{"compound": "Sc6GeTe5", "space_group": "C2/m", "method": "r2SCAN", "volume [Å³ per atom]": 24.9}
{"compound": "CuPdBaSb2(100) surface", "space_group": "P4/nmm, tetragonal", "system": "7.0 Å slab", "method": "r2SCAN+SOC", "work function [eV]": 3.95}
{"compound": "Ga7InP8", "space_group": "Amm2, orthorhombic", "method": "PBEsol", "theoretical widest gap near the Fermi level [eV]": 1.388, "theoretical gap between filled and empty levels [eV]": 1.388}
{"compound": "Sn2Mg2P3As", "space_group": "C2, monoclinic", "system": "substitutional Se on the P site (site 1 of 2), site fraction 1/12", "method": "HSE06", "theoretical widest gap near the Fermi level [eV]": 1.384, "theoretical gap between filled and empty levels [eV]": 0.000}
{"compound": "Fr2PtTe2", "space_group": "Immm", "system": "neutral Fr vacancy, 35-atom cell", "method": "r2SCAN", "mean outward shift of the defect site's first shell of neighbours [Å]": -0.048, "largest shift of a host atom [Å]": 0.554}
{"compound": "CrSc3S6", "space_group": "R-3, rhombohedral", "system": "substitutional Br on the S site, 16.7% Br doping", "method": "PBEsol+U", "net spin moment of the cell [μB]": 4, "largest spin moment on one atom [μB]": 3.807}
{"compound": "BaMo2F8", "space_group": "Immm", "system": "(010) surface, 12.5 Å film", "method": "SevenNet-l3i5 (machine-learned potential)", "remark": "not the ground state", "surface energy [J/m²]": 0.08}
{"compound": "NpSi(001) surface", "space_group": "Cmcm, orthorhombic", "system": "6.8 Å slab", "method": "r2SCAN", "surface energy [J/m²]": 1.45}
{"compound": "SnTaHfSe6", "space_group": "P3m1, trigonal", "system": "substitutional Nb on the Ta site, site fraction 1/4", "method": "PBEsol+DMFT", "largest lasting moment of a d shell in the paramagnet [μB]": 0.436, "largest instantaneous moment of a d shell [μB]": 1.775}
{"compound": "NiEu2BaO5(100) surface", "space_group": "Immm, orthorhombic", "system": "7.5 Å slab", "method": "PBEsol", "mean distance to the nearest neighbour [Å]": 2.129, "distance between the film's outermost nuclei [Å]": 6.381, "shortest distance between two atoms [Å]": 1.855}
{"compound": "Ga4ZnBa2Ge3", "space_group": "P-4m2, tetragonal", "system": "neutral Ba vacancy defect, 30 atoms per supercell, pure elements as reference", "method": "PET-OMAD-S (machine-learned potential)", "formation energy [eV]": 2.75}
{"compound": "TiS", "space_group": "P-6m2", "system": "N substituting for S, 1 in 18", "method": "LDA", "remark": "doubtful: it includes the strain energy of another functional's geometry", "substitution energy [eV]": 1.13}